When InAlO3 [R32] (uniaxial [0001] strain of +1.5%) is calculated with DFT-r2SCAN, the E_strain is 1.741 meV/atom and the uniaxial stress (tension positive) is 3.886 GPa. We ran DFT-PBEsol on chalcopyrite copper indium diselenide [I-42d] ((100) plane strained biaxially by +2.4%, remaining dimensions unchanged) and found that its E_strain is 10.31 meV/atom and its average in-plane stress (tensile positive) is 2.913 GPa. We ran MACE-MPA-0 (machine-learned potential) on lead iron tantalate (Pb2FeTaO6) [P4/mmm] ((100) plane strained biaxially by +2%, remaining dimensions unchanged) and found that its E_strain is 11.75 meV/atom and its average in-plane stress (tensile positive) is 6.738 GPa. When Pt2CuAl [P4/mmm] (uniaxial [001] strain of +2.4%) is calculated with EAM (force field) (remark: doubtful: it relaxed to a cell whose proportions differ from the given one's by over 8%), the E_strain is 3.008 meV/atom and the uniaxial stress (tension positive) is 2.944 GPa. We ran MACE-MPA-0 (machine-learned potential) on tellurium (Te) [Pm-3m] (+0.75% biaxial strain parallel to (110)) and found that its E_strain is 0.512 meV/atom and its average in-plane stress (tensile positive) is 0.336 GPa. When TaNbW2O8 [Cmm2] (+2% biaxial strain in the (010) plane, other dimensions held) is calculated with PET-OMat-S (machine-learned potential) (remark: doubtful: it relaxed to a cell whose proportions differ from the given one's by over 8%), the E_strain is 15.77 meV/atom and the average in-plane stress (tensile positive) is 9.488 GPa. We ran PBE+D2 on wurtzite gallium phosphide [P63mc] (+2% biaxial strain parallel to (0001)) and found that its E_strain is 9.808 meV/atom and its average in-plane stress (tensile positive) is 3.798 GPa. When PtNiGeSi [P21/m] (shear strain of +6.75% between the [001] and [010] directions) is calculated with SevenNet-l3i5 (machine-learned potential), the E_strain is 4.024 meV/atom and the shear component of the stress tensor is 1.393 GPa. When BaSnS2 [P21/c] ((010) plane strained biaxially by +3%, remaining dimensions unchanged) is calculated with PET-OMat-S (machine-learned potential), the E_strain is 12.22 meV/atom and the average in-plane stress (tensile positive) is 1.892 GPa. When Ti3CN2 [P21/m] (-3% biaxial strain in the (001) plane, other dimensions held) is calculated with GFN1-xTB (tight binding), the E_strain is 31.09 meV/atom and the average in-plane stress (tensile positive) is -19.67 GPa. We ran DFT-PBEsol on zirconium dioxide (ZrO2) [P42/nmc] (uniaxial [110] strain of -2.25%) and found that its E_strain is 7.838 meV/atom and its uniaxial stress (tension positive) is -9.746 GPa. When Ni3In2 [R-3m] (+3.6% shear strain between [11-20] and [1-100]) is calculated with PET-OMAD-S (machine-learned potential), the E_strain is 3.309 meV/atom and the shear component of the stress tensor is 1.988 GPa. When PbSiGe2 [Pmm2] (uniaxial [100] strain of +1.5%) is calculated with PET-OMAD-S (machine-learned potential), the E_strain is 1.186 meV/atom and the uniaxial stress (tension positive) is 1.020 GPa. When PtPd2NiSi4 [Pm] ((001) plane strained biaxially by +2%, remaining dimensions unchanged) is calculated with MACE-MPA-0 (machine-learned potential), the E_strain is 10.97 meV/atom and the average in-plane stress (tensile positive) is 5.812 GPa. When CaF2 [Fm-3m] (+6.75% shear strain between [001] and [110]) is calculated with DFT-r2SCAN, the E_strain is 6.748 meV/atom and the shear component of the stress tensor is 2.367 GPa. We ran DFT (LDA) on Ge2CO2 [I-4m2] (-2% biaxial strain in the (001) plane) and found that its E_strain is 9.170 meV/atom and its average in-plane stress (tensile positive) is -6.555 GPa. We ran DFT (LDA) on LiFeF3 [Cmc21] ((001) plane strained biaxially by +2.4%, remaining dimensions unchanged) (remark: doubtful) and found that its E_strain is 5.127 meV/atom. We ran DFT-PBE on orthorhombic tridymite (silica) [C2221] (uniaxial [100] strain of -0.8%) and found that its E_strain is 0.184 meV/atom and its uniaxial stress (tension positive) is -0.481 GPa. When FeCoB2 [I-4m2] (uniaxial [100] strain of -1%) is calculated with PET-OMat-S (machine-learned potential), the E_strain is 0.669 meV/atom and the uniaxial stress (tension positive) is -2.680 GPa. We ran PET-OMAD-S+D3(BJ) (machine-learned potential) on BiSbTe3 [Pmc21] (+1.6% biaxial strain parallel to (001)) and found that its E_strain is 3.112 meV/atom and its average in-plane stress (tensile positive) is 1.038 GPa. We ran PBE+D3(BJ) on TaWS2Se2 [P3m1] (uniaxial [1-100] strain of -1.2%) and found that its E_strain is 1.667 meV/atom and its uniaxial stress (tension positive) is -2.197 GPa. When Ga5AlSb6 [Cm] (shear strain of +1.8% between the [010] and [100] directions) is calculated with PET-OMat-S+D3(BJ) (machine-learned potential), the E_strain is 0.703 meV/atom and the shear component of the stress tensor is 0.427 GPa. When WMo2Si6 [C222] (+0.75% biaxial strain parallel to (010)) is calculated with SevenNet-0 (machine-learned potential), the E_strain is 1.024 meV/atom and the average in-plane stress (tensile positive) is 1.627 GPa. We ran DFT-PBEsol on Al2PSb [R3m] (+2% biaxial strain parallel to (0001)) and found that its E_strain is 8.203 meV/atom and its average in-plane stress (tensile positive) is 2.608 GPa. We ran LAK on SnGe [Pmma] (-0.8% uniaxial strain along [100]) and found that its E_strain is 0.507 meV/atom and its uniaxial stress (tension positive) is -0.654 GPa. We ran PET-OMat-S+D3(BJ) (machine-learned potential) on BiSb3Se6 [R3m] (-4.5% biaxial strain in the (0001) plane) and found that its E_strain is 24.32 meV/atom and its average in-plane stress (tensile positive) is -3.263 GPa. We ran DFT-PBEsol on InGaAsSb [Pmm2] (+1.5% biaxial strain parallel to (001)) and found that its E_strain is 2.882 meV/atom and its average in-plane stress (tensile positive) is 1.098 GPa. We ran GFN1-xTB (tight binding) on In5Ga2PAs6 [R3m] (-0.75% biaxial strain parallel to (0001)) and found that its E_strain is 0.840 meV/atom and its average in-plane stress (tensile positive) is -0.694 GPa. We ran EAM (force field) on B2 WMo (+0.75% biaxial strain parallel to (001)) and found that its E_strain is 2.969 meV/atom and its average in-plane stress (tensile positive) is 3.970 GPa. We ran MACE-MPA-0 (machine-learned potential) on Ni3Ag2CuSn2 [Pm] ((010) plane strained biaxially by +1.5%, remaining dimensions unchanged) and found that its E_strain is 4.621 meV/atom and its average in-plane stress (tensile positive) is 3.064 GPa. We ran SevenNet-l3i5 (machine-learned potential) on PtPdSi [Pm] (+0.75% biaxial strain in the (001) plane) and found that its E_strain is 0.808 meV/atom and its average in-plane stress (tensile positive) is 1.163 GPa. When zinc tin nitride (ZnSnN2) [R3m] (-2% biaxial strain parallel to (0001)) is calculated with r²SCAN+rVV10, the E_strain is 11.86 meV/atom and the average in-plane stress (tensile positive) is -7.152 GPa.